Simulation summary

- TaRu (P4/mmm), r2SCAN structure: r²SCAN + spin-orbit coupling (remark: the lattice has imaginary phonons at 295 K in one or more functionals) resistivity–mean free path product for transport along a, constant-λ approximation 7.09 ×10⁻¹⁶ Ω m², product of bulk resistivity and electron mean free path for current along c, with constant mean free path 5.04 ×10⁻¹⁶ Ω m², ρ_0λ from the directionally averaged conductivity in the constant-mean-free-path approximation 6.25 ×10⁻¹⁶ Ω m²
- O vacancy near the amorphous Al2O3/amorphous InGa3Zn2O8 interface, 0.8 Å from interface 2 in a-InGa3Zn2O8, coordinated by 1 Al and 2 Ga, E_F at the a-InGa3Zn2O8 VBM, chemical potential referenced to O2 molecules: HISS (remark: one site in one model; not checked against measurements) defect formation energy E_f for q = 0 5.33 eV
- first transition state in the aqueous cleavage of the Si-N bond of Si(OH)3-NHSi(OH)3 (a cluster model of silicon nitride) by F⁻, 3 further explicit waters, etchant at 1 mol/L, associative path; at this point: Si-F forms: B3LYP-D4/C-PCM Si–N_LG distance (LG: leaving group) 1.719 Å, modulus of the imaginary frequency ω_i 168 1/cm, d(Si–F) of the forming bond 2.197 Å, angle between the incoming and leaving groups at the reaction center 85 degrees
- clean a-InGaZnO4 slab, C atom (in CH3Zn; bonded to 3 H and Zn) of reacted ZnMe2 (split into CH3Zn (on O) and CH3 (on In)), adsorption density 0.86 nm⁻²: r²SCAN ΔSCF on r²SCAN+rVV10 geometries (remark: not checked against measurements; one small patch, and a learned potential made the glass; other products may be lower) core-level C 1s binding-energy shift (relative to C bonded to 3 H and Zn in gaseous ZnMe2) -0.75 eV, initial-state part of the C 1s shift (relative to C bonded to 3 H and Zn in gaseous ZnMe2) 0.59 eV, final-state (screening) part of the C 1s shift (relative to C bonded to 3 H and Zn in gaseous ZnMe2) -1.34 eV
- bare, unpassivated (001) surface of the monoclinic polymorph of HfO2, surface Hf atom (bonded to 4 O, and to C of the adsorbate; 0.8 Å below the adsorbate-free surface's top heavy atom) beside reacted AlMe3 (split into C2H6Al (on Hf and O) and CH3 (on Hf)), adsorption density 0.95 nm⁻²: r²SCAN+rVV10 (remark: the surface is metastable, as it has a lower form; other products may be lower) shortest Hf–O bond length 1.93 Å, Hf-O bond length (max) 2.20 Å, surface–adsorbate Hf–C bond length 2.24 Å
- initially bare TiN(100), then modified (N replaced by 3 Cl: 2.8 per nm²), recoil ejection of Cl from the surface, kick along the outward normal to the Cl atom, which has 2 Cl-Ti bonds to the surface and is outermost, 0.71 nm² cell at 0 K, one trajectory after a recoil of 6.832 eV: r²SCAN molecular dynamics (remark: the fragment may still share charge with the slab where its flight was stopped) height gained by the chlorine atom after 8.76 fs 0.53 Å, height gained by the chlorine atom after 18.16 fs 1.06 Å, height gained by the chlorine atom after 26.5 fs 1.51 Å, height gained by the chlorine atom after 37.27 fs 2.04 Å, height gained by the chlorine atom after 48.99 fs 2.55 Å, height gained by the chlorine atom after 61.76 fs 3.05 Å
- the aqueous cleavage of the Si-N bond of SiF3-NHSiH3 (a cluster model of silicon nitride) by NH3, 3 further explicit waters, etchant at 1 mol/L, associative path: ωB97M-V/SMD//B3LYP-D4 (remark: this method missed its lab check; ωB97M-V's Si-N barriers are far below those from measured etch rates) contribution of the gas-phase electronic energy to Δ‡G at T = 25 °C 4.5 kJ mol⁻¹, solvation contribution to the Gibbs free energy of activation (implicit solvent, 25 °C) 51.3 kJ mol⁻¹, zero-point correction to the Gibbs free energy barrier at 25 °C -5.9 kJ mol⁻¹, thermal contribution to the activation enthalpy (excluding zero-point energy) at 25 °C 0.3 kJ mol⁻¹, −TΔS‡ at 25 °C -1.5 kJ mol⁻¹
- Q³ α-cristobalite SiO2(101) surface (4.9 SiOH nm⁻²), band of the O-H stretch of weakly hydrogen-bonded OH bonded to Si (2 modes per cell) at the reacting site before the step O-H* + HfBr4 → O-HfBr3* + HBr, in-plane cell area of 1.6 nm²: GGA-PBEsol (remark: not checked against measurements) surface-normal component of the infrared intensity per cell 29 km/mol
- HfO2/Si(001) interface with a nearby oxygen vacancy, 0.3 Å into the amorphous HfO2 from interface 1, the upper (001) face of Si against HfO2, total charge 0, reaction: among the atoms of the O vacancy + H2, a step that breaks Si-H, Si-H and O-Hf and forms Si-H and Si-H: r²SCAN+rVV10 (remark: one path at one site in one model; not checked against measurements) reaction energy 0.32 eV
- Bi-doped 3C-SiC (F-43m) with 3.12% of the Si sites substituted (1.5×10²¹ cm⁻³), regularly spaced neutral dopants, constrained to the pristine r2SCAN cell, no SO coupling: r2SCAN meta-GGA (remark: the same calculation in HSE06 missed its lab check) Fermi level relative to the valence band maximum 2.361 eV, optical effective mass of electrons m*_opt 0.379 m₀, unscreened plasma energy ħω_p 2.35 eV
- gaseous ReMe3⁻, quartet, anion of: trimethylrhenium: ωB97M-V//ωB97X-D3(BJ) E_el(doublet) − E_el(quartet) 0.40 eV
- amorphous indium gallium zinc oxide with an atomic ratio of In:Ga:Zn = 1:1:2, O atom (bonded to 1 Ga and 3 Zn; to 1 In, 1 Ga and 1 Zn without the defect; 2.18 Å from the defect) at an O vacancy (charge +2; the missing O was bonded to 2 Ga and 1 Zn; nearest metals Zn at 1.9 Å, Ga at 2.2 Å, Zn at 2.5 Å, Zn at 2.6 Å and Ga at 2.9 Å): r2SCAN meta-GGA (remark: such values missed their lab check; a learned potential made the glass; includes a lasting rearrangement of the glass; the sign means little, as η is near 1) ¹⁷O QCC (C_Q) 3.36 MHz, quadrupole asymmetry parameter η 0.91
- substrate-free ZrO2 film with a thickness of 10 cation layers, cut parallel to the (111) plane of the polar Pca21 crystal, bare slab, polar direction along c: r²SCAN+rVV10 (remark: not checked against measurements) polar displacement at the film centre normalised to bulk, projected on the bulk polarisation direction 71 %, modulus of the in-plane polar displacement u_IP (cations relative to anions, slab centre) 0.212 Å, u_cation − u_anion at the slab center, projected on the normal pointing to the positive face 0.060 Å
- reaction of the OH⁻ anion with Ge(SiH3)3–SiH3 (model compound for SiGe) that cleaves the Ge–Si linkage in water, reactants plus 3 explicit H2O, etchant conc. 1 M, direct non-adduct route: ωB97M-V/SMD//B3LYP-D4 (remark: this method missed its lab check; the change with temperature is unreliable; ωB97M-V's barriers for Ge and SiGe are far above those from measured etch rates) Gibbs free energy barrier at 80 °C (largest rise from the reactants or any preceding minimum) 143.4 kJ mol⁻¹, log10 of the pseudo-first-order Eyring rate constant per bond in s⁻¹ at 80 °C and 1 mol/L etchant -8.3
- H loss from CH3NH* to give CH2NH* and H* on the Si-terminated (210) facet of TiSi (axis convention b < c < a): RPBE//rev-vdW-DF2 forward activation barrier from the adsorbed reactant 1.18 eV
- vanadium disilicide (P6_222), freestanding 0.84-nm-thick (0001)-oriented thin film, d = 4 ML, current parallel to [10-10], T = 300 K: PBEsol on rescaled r²SCAN geometries (remark: not checked against measurements) conductance per unit width in the ballistic limit 4.82 G₀/nm, ballistic conductance per unit cross-sectional area 0.444 ×10¹⁵ S/m², bulk-normalized ballistic conductance per area 1.05, σ/σ_bulk (same constant τ) 1.22, majority-spin ballistic conductance fraction G_maj/(G_maj + G_min) 45 %